Calculated properties

When the gas-phase DEA channel Y(NH₂)₃ + e⁻ → Y(NH₂)₂⁻ + NH₂ is calculated with r2SCAN-D4//ωB97X-D3(BJ) (remark: not checked against measurements), the thermochemical threshold Eth(0 K) is 3.41 eV.
When a hafnium substitutional on calcium (HfCa) in fluorite calcium difluoride (chemical potentials referenced to the elemental phases) is calculated with r2SCAN with HSE06 band edges (remark: not checked against measurements), the energy of defect formation with the Fermi level at the gap centre is -0.24 eV and the energetically most favorable charge state, Fermi level halfway between VBM and CBM is 2 e.
We ran HSE06 on r2SCAN geometries on a Zn atom (bonded to 5 O at 1.95 to 2.44 Å) in amorphous indium gallium zinc oxide with an atomic ratio of In:Ga:Zn = 1:1:2 (quenched, defect-free, sample ID 1) (remark: such values missed their lab check; a learned potential made the glass) and found that its C_Q (e²qQ/h) of ⁶⁷Zn is -21.0 MHz.
We ran r²SCAN on a suspended (110)-oriented film, 1.83 nm in thickness, of aluminium [Fm3̄m] (13 atomic layers thick, [11̄0] transport direction, T = 300 K) (remark: not checked against measurements) and found that its ballistic Landauer conductance per width is 31.1 G₀/nm, its ballistic conductance per unit cross-sectional area is 1.31 ×10¹⁵ S/m², its ballistic conductance per unit area relative to bulk is 0.956 and its (σ/τ)/(σ/τ)_bulk at equal constant τ is 0.827.
When the reaction 1/2 [Al(CH3)2Cl]2(g) + 1/3 [CuCl]3(g) → Cu(s) + Al(CH3)Cl2(g) + CH3(g) is calculated with r2SCAN+rVV10//rev-vdW-DF2 (remark: this method missed its lab check, putting depositions too far uphill), the ΔE_rxn (electronic) is 0.95 eV, the ΔG_rxn (200 °C, each gas at 1 bar) is 0.00 eV, the ΔG_rxn (300 °C, each gas at 1 bar) is -0.17 eV and the ΔG_rxn (400 °C, each gas at 1 bar) is -0.34 eV.
We ran RPBE//r2SCAN+rVV10 on the reaction HCl(g) → HCl(surface, split or whole) on HCl-adsorbed a-Al₂O₃ (7.2 HCl/nm², initially bare surface) (lateral cell area of 1.11 nm²) (remark: not checked against measurements; a rebuilt layer, which a real surface needn't reach; one patch of a glass that a learned potential made) and found that its integral reaction energy at this coverage, averaged from zero coverage is -0.84 eV and its mean energy change of the reaction on going from 5.4 nm⁻² to this coverage is -0.44 eV.
When Pd5Pb3 [C2/c] (r2SCAN structure, axes c < b < a) is calculated with LAK + Boltzmann transport with a constant relaxation time (remark: the same calculation in r2SCAN missed its lab check on Hall coefficients for a constant mean free path), the ordinary ⟨RH⟩ (295 K, B → 0, orientation average) is -0.814 ×10⁻¹⁰ m³/C.
When a Ga atom (bonded to 5 O; 3.88 Å from the defect) at an O vacancy (charge +2; the missing O was bonded to 1 In and 2 Ga; nearest metals Ga at 1.8 Å, In at 2.3 Å, Ga at 2.7 Å, Ga at 2.8 Å and In at 3.2 Å) in a-InGaO (In:Ga = 1:1) is calculated with HSE06 on r2SCAN geometries (remark: such values missed their lab check; a learned potential made the glass; includes a lasting rearrangement of the glass), the C_Q (e²qQ/h) of ⁷¹Ga is -11.3 MHz.
When adsorbed NH₂NH on Ru(0001) (cyclopentadienyl precoverage 1.9 nm⁻²) (simulation cell of 1.59 nm² in the surface plane) is calculated with RPBE//rev-vdW-DF2 (remark: the same calculation in rev-vdW-DF2 missed its lab check on clean surfaces; the clean surface's cell may differ in width), the ΔE_ads relative to the clean surface (positive = weaker adsorption) is 0.48 eV.
We ran ωB97M-V//ωB97X-D3(BJ) on the gas-phase dissociation WF3Cl⁻ → WF2Cl⁻ + F (remark: not checked against measurements) and found that its dissociation energy D_0 is 6.21 eV.
When a lead substitutional on silicon (PbSi) in beta-trisilicon tetranitride [P6₃/m] (charge -2, atom: Pb with 4 N at 2.23 to 2.59 Å, part of the defect) is calculated with r2SCAN ΔSCF (remark: such values missed their lab check, which had only other elements; the frozen core may make Pb's shifts too large), the ΔEB(Pb 4f) relative to Pb_Si (q = 0) is -2.06 eV, the initial-state contribution to the Pb 4f core-level shift relative to substitutional Pb on the Si site in charge state 0 is -2.15 eV and the final-state component of the Pb 4f CLS (vs. Pb_Si with q = 0) is 0.09 eV.
We ran r2SCAN+rVV10 on fluorinated m-ZrO₂(1̄11) (18.0 F/nm²) with adsorbed CHF₃ (non-dissociative adsorption, θ = 0.75 nm⁻²) (remark: the surface is metastable, as it has a lower form) and found that its net atoms-in-molecules (Bader) charge on the adsorbate is 0.01 e and its adsorption-induced vacuum level shift is -0.25 eV.